First-principles data

Zr3S2Se2Te2 (P-3m1), -2% biaxial strain parallel to (0001) by BEEF-vdW => cell volume per atom 27 A^3/atom